Calculated properties

compound & symmetry & method & metalens zone efficiency at 365 nm [%] \\
\hline
RbCaZrF7 & Cmcm & Meep, on r2SCAN with the gap of HSE06 & 13.9 \\
Li$_5$O$_5$Ta & C2/m, monoclinic & Meep, on r2SCAN with the gap of HSE06 & 44.8 \\
MgGeAs2 & I-42d & Meep, on r2SCAN with the gap of HSE06 & 11.7 \\
Sr3WO6 & P21/c & Meep, on r2SCAN with the gap of HSE06 & 64.9 \\
Al$_3$InN$_4$ & Cm, monoclinic & Meep, on r2SCAN with the gap of HSE06 & 76.5 \\
orthorhombic perovskite AlO$_3$Sc & - & Meep, on r2SCAN with the gap of HSE06 & 53.5 \\
Mg$_3$O$_6$W & P2$_1$/c, monoclinic & Meep, on r2SCAN with the gap of HSE06 & 73.2 \\
double perovskite Ca$_3$O$_6$Te & - & Meep, on r2SCAN with the gap of HSE06 & 42 \\
ilmenite-type AgO$_3$Sb & - & Meep, on r2SCAN with the gap of HSE06 & 43.6 \\